Simulation summary

When a neutral yttrium antisite on the indium site in InAuPdY (space group No. 216) (32 atoms/cell) is calculated with r2SCAN+SOC, the density of states within about 0.4 eV of the Fermi energy is 0.447 states/eV per atom.
When Au substituting for Nb in Nb3Ir (space group Pm-3n) (1 in 24) is calculated with DFT-r2SCAN, the density of states within about 0.4 eV of the Fermi energy is 0.685 states/eV per atom.
When P substituting for S (site 1 of 3) in MoReS3Te (space group Pm) (8.33% P) is calculated with HISS+SOC (remark: doubtful: the cells may differ in a second way, such as a distortion that only some of them made, so their differences needn't come from the stated change), the density of states within about 0.4 eV of the Fermi energy is 0.167 states/eV per atom.
We ran DFT-r2SCAN on Ni3PdPt4Bi8 (space group P-3m1) and found that its density of states within about 0.4 eV of the Fermi energy is 0.527 states/eV per atom and its mixing enthalpy with respect to P3̄m1 NiPtBi₂ and P3̄m1 PdPtBi₂ is 8.014 meV/atom.
We ran DFT-HSE06 on Al substituting for Cr in Cr2MoVN4 (space group P-6m2) (25% Al) and found that its density of states within about 0.4 eV of the Fermi energy is 0.261 states/eV per atom.
We ran r2SCAN+D3(BJ) on Mg₆YLa (space group No. 123) and found that its density of states within about 0.4 eV of the Fermi energy is 0.435 states/eV per atom.
When Mn substituting for Mg (14-fold site) in Mg4Au5Cu (space group P4/mmm) (25% Mn) is calculated with DFT-r2SCAN, the density of states within about 0.4 eV of the Fermi energy is 0.290 states/eV per atom, the DOS spin polarization near EF is -8.33 %, the M_tot per cell is 4.375 Bohr magnetons and the maximum local spin moment is 4.274 Bohr magnetons.
We ran HSE03 on a neutral aluminum antisite on the titanium site in Al₃NiIr₂Ti₃ (space group No. 189) (27 atoms/cell) (remark: doubtful: the average over energy may be far from the value at the Fermi level itself, and can even change the other way) and found that its density of states within about 0.4 eV of the Fermi energy is 0.304 states/eV per atom.
We ran DFT-HSE06 on Pt₄ScMgSi₂ (space group No. 38) and found that its density of states within about 0.4 eV of the Fermi energy is 0.226 states/eV per atom.
When a neutral Mo-on-Ta antisite (site 4 of 5) in Ta7Mo (space group Pmmm) (32-atom cell) is calculated with DFT-HSE06, the density of states within about 0.4 eV of the Fermi energy is 0.895 states/eV per atom.
We ran HSEsol on a neutral aluminum-site vacancy in AlAgZr₂ (space group No. 123) (32 atoms/cell) and found that its density of states within about 0.4 eV of the Fermi energy is 0.665 states/eV per atom.
We ran DFT-PBEsol on Ga substituting for Au (next to 2 In, 4 Mg and 3 Y) in Mg2Y3Au3In (space group Cm) (1 in 9) and found that its density of states within about 0.4 eV of the Fermi energy is 0.596 states/eV per atom.
When a neutral Zn vacancy (12-fold site) in Mg7YZn5 (space group Cm) (26-atom cell) is calculated with DFT-HSE06, the density of states within about 0.4 eV of the Fermi energy is 0.346 states/eV per atom.
When the neutral helium interstitial in AlGa₃Zn₃ (space group No. 148) (28 atoms/cell) is calculated with HSE12, the density of states within about 0.4 eV of the Fermi energy is 0.228 states/eV per atom.
When a neutral Ni vacancy in ScNi4As2 (space group P42/mnm) (28-atom cell) is calculated with HSEsol, the density of states within about 0.4 eV of the Fermi energy is 0.493 states/eV per atom.
We ran DFT-r2SCAN on a neutral zinc-site vacancy (14-fold site) in Zn₁₀Cu₂Mg (space group No. 2) (26 atoms/cell) and found that its density of states within about 0.4 eV of the Fermi energy is 0.269 states/eV per atom.
We ran HSEsol on SnNiIr₇Ge₃ (space group No. 8) and found that its density of states within about 0.4 eV of the Fermi energy is 0.398 states/eV per atom.
We ran r2SCAN+rVV10 on Ru₅V₄Zr (space group No. 123) and found that its density of states within about 0.4 eV of the Fermi energy is 1.055 states/eV per atom.
We ran PBEsol+D3(BJ) on nitrogen substituting for oxygen (next to 2 Bi) in Bi₄BaO₆Br₂ (space group No. 139) (1/12 substitution) and found that its density of states within about 0.4 eV of the Fermi energy is 0.201 states/eV per atom.
We ran r2SCAN+D3(BJ) on Zn₂Cu₂PdTi₂ (space group No. 166) and found that its density of states within about 0.4 eV of the Fermi energy is 0.457 states/eV per atom, its DOS spin polarization near EF is 1.57 % and its maximum local spin moment is 0.482 Bohr magnetons.
When CoAl₇Ir₈ (space group No. 139) (short dopant–dopant distance) is calculated with r2SCAN+rVV10, the density of states within about 0.4 eV of the Fermi energy is 0.160 states/eV per atom, the DOS spin polarization near EF is -4.00 %, the M_tot per cell is 5.248 Bohr magnetons and the maximum local spin moment is 2.103 Bohr magnetons.
We ran DFT-PBEsol on Ru substituting for Os in K2OsBr6 (space group I4/m) (1 in 4) and found that its density of states within about 0.4 eV of the Fermi energy is 0.450 states/eV per atom, its DOS spin polarization near EF is -72.55 %, its M_tot per cell is 8 Bohr magnetons and its maximum local spin moment is 1.339 Bohr magnetons.
When bromine substituting for sulfur (next to 1 Hf and 2 Zr) in a sheet of TaZrHfS₆ (1/18 substitution) is calculated with r2SCAN+rVV10 (remark: doubtful: the cells may differ in a second way, such as a distortion that only some of them made, so their differences needn't come from the stated change), the density of states within about 0.4 eV of the Fermi energy is 0.356 states/eV per atom.
We ran DFT (LDA) on Sc₆SbSe₅ (space group No. 12) and found that its density of states within about 0.4 eV of the Fermi energy is 0.590 states/eV per atom.
When iodine substituting for tellurium in Nb₂Te (space group No. 129) (1/8 substitution) is calculated with HSE06+D3(BJ), the density of states within about 0.4 eV of the Fermi energy is 0.527 states/eV per atom.
We ran DFT-r2SCAN on copper substituting for ruthenium (site 2 of 2) in 6H-barium ruthenate (1/6 substitution) (remark: doubtful: the cells may be in different spin or electronic states, so their differences needn't come from the stated change) and found that its density of states within about 0.4 eV of the Fermi energy is 0.336 states/eV per atom.
When Co2Pt2NiAl5 (space group Amm2) is calculated with DFT-HSE06, the density of states within about 0.4 eV of the Fermi energy is 0.197 states/eV per atom, the DOS spin polarization near EF is 14.48 % and the maximum local spin moment is 1.399 Bohr magnetons.
We ran DFT-r2SCAN on Zr substituting for Sc in Sc2SbTe (space group R-3m) (1 in 14) and found that its density of states within about 0.4 eV of the Fermi energy is 0.533 states/eV per atom.
We ran DFT-PBEsol on lithium substituting for palladium in Al₂Cu₂PdIrTi₂ (space group No. 115) (1/4 substitution) and found that its density of states within about 0.4 eV of the Fermi energy is 0.551 states/eV per atom.
When Ti2WAl (space group Fm-3m) is calculated with optB88-vdW, the density of states within about 0.4 eV of the Fermi energy is 0.689 states/eV per atom.
We ran DFT-r2SCAN on a neutral silver-site vacancy in Ag₃Pt₂Sc₃ (space group No. 157) (24 atoms/cell) and found that its density of states within about 0.4 eV of the Fermi energy is 0.600 states/eV per atom.
We ran r2SCAN+D3(BJ)-ATM on a neutral magnesium-site vacancy in RuMgO₄ (space group No. 30) (24 atoms/cell) (remark: doubtful: the cell isn't fully relaxed) and found that its density of states within about 0.4 eV of the Fermi energy is 0.395 states/eV per atom.